Calculated properties

InCo₃C in Pm3̄m was studied in DFT (PBE), where its average volume per atom equals 11.2 Å^3/atom.